Simulation summary

## AgAu4Ba7 (space group Cm)
r²SCAN results
Bader partial charge averaged over Ba sites: 1.11 e
Bader partial charge averaged over Ag sites: -1.38 e
Bader partial charge averaged over Au sites: -1.59 e

## HfVB4 (space group Immm)
r²SCAN results
unscreened free-carrier plasma energy ħω_p: 5.06 eV
lowest principal unscreened plasma frequency: 4.62 eV
lowest plasmon frequency: 22.13 eV
total solar absorptance of an opaque surface: 45 %
visible transmittance T_vis at a film thickness of 10 nm: 28 %
width of the energy range where the principal components of Re ε differ in sign: 0.00 eV

## Ge2MgMnO6 (space group C2/c)
r2SCAN+U shifted to the HSE06 gap results
energy at which direct absorption first reaches 1 per micrometre: 4.15 eV
calculated absorption onset relative to the band gap: 1.10 eV
energy at which direct absorption first reaches 10 per micrometre: 5.28 eV
direct absorption coefficient at 589 nm: 0.00 per μm
ideal solar conversion efficiency of a 0.5 micron thick PV cell without phonon-assisted absorption: 0.5 %

## BiNa5Te4 (space group Immm)
r2SCAN shifted to the HSE06 gap with spin–orbit coupling results
real part of the refractive index for E ∥ a at 589 nm: 3.42
RI at 589 nm (along b): 3.20
real part of the refractive index for E ∥ c at 589 nm: 3.47

## Br4HgMn (space group R-3m)
r2SCAN+U+rVV10 results
site-projected magnetic moment of Mn: 4.59 Bohr magnetons

## Br6CdMgTl2 (space group R-3)
r2SCAN+rVV10 results
in-plane (ab) electron effective mass: 0.58 m0
electron effective mass along [001]: 0.41 m0

## HfN4Sc2Zr (space group P2/m)
r²SCAN results
Drude plasma energy ħΩ_p: 6.29 eV
rms electron group velocity at E_F: 8.77 ×10⁵ m/s
product of electrical resistivity ρ and carrier mean free path λ: 11.3 ×10⁻¹⁶ Ω m²
minimum plasma energy ħω_p: 6.20 eV
ω_p,max: 6.45 eV
ρ × λ (best axis): 10.8 ×10⁻¹⁶ Ω m²

## Au5La4Pd3 (space group Pm)
r²SCAN results
single-crystal elastic constant C46: 1.2 GPa

## La3Ni2As2N3 (space group I4/mmm)
r²SCAN results
interband imaginary permittivity ε″ at 0.5 eV: 4.1
interband imaginary permittivity ε″ at 0.75 eV: 9.4
interband imaginary permittivity ε″ at 1 eV: 7.9
interband imaginary permittivity ε″ at 1.25 eV: 6.6
interband imaginary permittivity ε″ at 1.5 eV: 4.3
interband imaginary permittivity ε″ at 2 eV: 8.4

## C2H2CdClN3 (space group C2/c)
r2SCAN+rVV10 results
energy separation between the two highest valence bands: 0.01 eV

## Cr2GaW (space group P4/mmm)
r²SCAN results
magnetisation μ_0M: 0.61 T
spin polarization ratio at the Fermi level: -60 %

## BrClF8K2 (space group Immm)
r²SCAN results
magnitude of e²qQ/h at the Br site: 1173 MHz
highest NQR transition frequency for Br: 587 MHz
EFG tensor eigenvalue V_zz for Cl: -77.3 ×10²¹ V/m²
electric field gradient asymmetry η at the chlorine nucleus: 0.00
magnitude of e²qQ/h at the Cl site: 153 MHz
highest NQR transition frequency for Cl: 76.4 MHz

## Au2Ca5Ge2 (space group Cmce)
r²SCAN results
Fermi-level DOS including spin-orbit effects: 0.47 per eV per atom

## Mo2Ni3Pt3 (space group Immm)
r²SCAN results
magnetisation μ_0M: 0.12 T
spin polarization ratio at the Fermi level: -12 %

## KO8RhS2 (space group C2/m)
r²SCAN results
calculated minimum direct band gap: 1.86 eV

## YSc2Pt (space group Cmcm)
r²SCAN results
R(450 nm): 43 %
R(550 nm): 46 %
R(633 nm): 50 %
R(650 nm): 51 %